Computed values

At the r2SCAN molecular dynamics level, the recoil ejection of H2O from the surface of HF-modified hydroxylated m-HfO$_2$($\bar{1}$11) (2.3 terminal + 2.3 bridging OH/nm², plus 6.1 HF/nm²) (H$_2$O kicked as a whole along the outward surface normal, no covalent bonds to the surface, O outermost, 1.31 nm² cell, 0 K) (remark: not checked against measurements; may be off, as the trajectory didn't conserve energy well) shows an estimated outward kinetic energy E$_k$ retained by H$_2$O after ejection by a recoil of 0.8847 eV of 0.02 eV.